Computed values

Cd4TeS3 (space group P-43m)
functional: DFT-r2SCAN
remark: doubtful: it includes the strain energy of another functional's geometry
alloy formation enthalpy from the F-43m parent compounds CdTe and CdS: 31.42 meV/atom

Cd2TeS (space group P-4m2)
functional: DFT (LDA)
alloy formation enthalpy from the F-43m parent compounds CdTe and CdS: 37.99 meV/atom

Cd4Te3S (space group P-43m)
functional: DFT-r2SCAN
remark: doubtful: it includes the strain energy of another functional's geometry
alloy formation enthalpy from the F-43m parent compounds CdTe and CdS: 27.22 meV/atom